Computed values

Mg2ZnO3 (space group P-3m1), -3% uniaxial strain along [0001] by rigid-ion Morse (force field) -> strain energy per atom 7.180 meV/atom, uniaxial stress (tension positive) -8.024 GPa